a (010)-oriented Ir3Rh surface (C2/m) (4.1 Å film) was studied in DFT-r2SCAN, where its work function φ equals 4.70 eV.

The neutral V(C) defect (next to 6 Hf) in HfTaC2 (R-3m) (32-atom cell, from the pure elements) was studied in WC (remark: doubtful: it includes the strain energy of another functional's geometry), where its ΔE_f equals 1.71 eV.

The (0001) surface of corundum-type Ti2O3 (R-3c) (9.3 Å film) was studied in revPBE (remark: doubtful: it includes the strain energy of another functional's geometry), where its surface energy equals 1.48 J/m2.

Within DFT-PBEsol, the F(O) defect in MgZnO2 (R-3m) (1 in 14) is found to have a cell length a of 3.033 angstrom, a cell length c of 14.79 angstrom, an average of the 6 shortest interatomic distances from the doping site of 2.257 angstrom and a per-atom volume change ΔV/V_0 of 3.019 %.

Within PET-MAD-S 1.6 (machine-learned potential), a (110)-oriented CuAu-type NaBi surface (14.4 Å film) is found to have a surface energy of 0.25 J/m2.

a (110)-oriented TiCrN2 surface (P4/mmm) (8.3 Å film) was studied in DFT-PBEsol, where its mean density of states in a window of roughly ±0.2 eV centred on E_F equals 0.457 states/eV per atom, its spin polarization ratio near the Fermi energy equals 30.60 % and its maximum local spin moment equals 2.183 μB.

The Ga(Si) defect in Ge3Si3N8 (R3) (1 in 6) was studied in DFT (LDA), where its net μ_spin per cell equals 0.999 μB and its maximum local spin moment equals 0.051 μB.

Within DFT-PBE, a (001)-oriented rutile-type SiO2 surface (8.1 Å film) is found to have an ionization potential of 6.82 eV. Experimentally, SiO2 (amorphous) has an ionisation energy of 9.4 eV.

A two-dimensional crystal of CuSnO2 (P4mm) (3 layers) was studied in PBE+D3, where its cleaving energy equals 0.47 J/m2.

Within PBE+rVV10L, the S(N) defect (next to 1 Ge and 2 Si) in GeSiN2O (P2_1) (12.5% S) is found to have a calculated max. energy gap near E_F of 1.591 eV and a calculated energy gap between occupied and unoccupied states of 0.216 eV.

Within DFT-r2SCAN, Na2Mg2SbP (Cm) is found to have a calculated E_g of 0.84 eV.

Within DFT-PBEsol, Fe2P-type Pt2Ge is found to have a formation energy per atom of -0.37 eV per atom.

Within DFT-r2SCAN, a (010)-oriented Fe2CoPt surface (Immm) (8.5 Å film) is found to have a mean density of states in a window of roughly ±0.2 eV centred on E_F of 0.699 states/eV per atom, a spin polarization ratio near the Fermi energy of -63.52 % and a maximum local spin moment of 3.195 μB.

a (11-20)-oriented BaS surface (P6_3/mmc) (4.4 Å film) was studied in DFT-PBE, where its calculated E_g equals 2.38 eV. When bulk BaS (Fm-3m) is measured, the band gap is 4.0 eV.

Within DFT-PBEsol, the Al(B) defect in LaB6 (Pm-3m) (1 in 24) is found to have a cell length a of 4.207 angstrom, an average of the 5 shortest interatomic distances from the doping site of 1.998 angstrom and a per-atom volume change ΔV/V_0 of 5.590 %.

a (100)-oriented WMo3N2 surface (Imm2) (6.3 Å film) was studied in DFT-PBE, where its mean density of states in a window of roughly ±0.2 eV centred on E_F equals 0.653 states/eV per atom.